Relaxed structures from a DFT study of GaAlAs2 (P-4m2) with Si on 6.25% of the Al sites (6.8×10²⁰ cm⁻³); ordered alloy, periodic array of neutral dopants, at the undoped r2SCAN lattice

They can include metastable forms, forms that only their symmetry keeps from distorting, and reference structures, such as a clean host or a free molecule. Many lattices were held, and may come from another functional.

A doped cell (15 Al, 32 As, 16 Ga and 1 Si atoms), relaxed in r2SCAN on the undoped crystal's lattice:
64
Lattice="8.0284 8.0284 0 -8.0284 8.0284 0 0 8.0284 11.3381" pbc="T T T"
Ga -8.005 8.009 -0.001
As -4.008 6.014 1.425
As -0.002 6.031 1.426
As 4.022 6.029 1.424
As -0.014 10.036 1.428
As 4.034 10.036 1.427
As -0.002 14.044 1.424
As 0.052 2.01 1.453
As -4.063 10.036 1.454
Al -2.005 6.02 2.836
Al 2.01 6.018 2.808
Si -6.019 10.037 2.834
Al 2.01 10.036 2.832
Al -2.005 14.049 2.836
Al 2.009 14.055 2.808
Al -2.01 10.034 2.86
Al 6.028 10.035 2.861
As -1.999 8.024 4.246
As 2.01 8.014 4.239
As -6.02 11.993 4.213
As -1.998 12.044 4.245
As 6.013 12.045 4.246
As 2.009 12.058 4.24
As -2.013 16.052 4.246
As 2.006 16.108 4.214
Ga 0.009 8.027 5.67
Ga 4.009 8.025 5.672
Ga -3.994 8.052 5.668
Ga -3.993 12.019 5.669
Ga 0.009 12.047 5.67
Ga 4.007 12.047 5.673
Ga 8.007 12.024 5.669
Ga -0.021 16.083 5.673
As 0.007 6.012 7.083
As -4.009 10.035 7.108
As 0.004 10.037 7.088
As 4.013 10.035 7.089
As -4.019 14.036 7.082
As 0.007 14.063 7.083
As 4.01 14.064 7.083
As -0.002 18.069 7.108
Al -1.992 10.035 8.509
Al 2.008 10.034 8.496
Al -6.02 14.035 8.499
Al -2.006 14.049 8.501
Al 6.022 14.049 8.501
Al 2.009 14.063 8.498
Al -2.019 18.063 8.508
Al 2.009 18.063 8.513
As -1.994 12.039 9.922
As 2.009 12.047 9.899
As -6.021 16.051 9.9
As -2.018 16.06 9.921
As 2.008 16.058 9.92
As 6.035 16.06 9.922
As -2.019 20.066 9.921
As 2.008 20.068 9.92
Ga -4.009 12.037 11.336
Ga 0.024 12.068 11.337
Ga 3.993 12.064 11.337
Ga -4.035 16.035 11.336
Ga -0.003 16.064 11.335
Ga 4.02 16.063 11.335
Ga -0.004 20.066 11.336
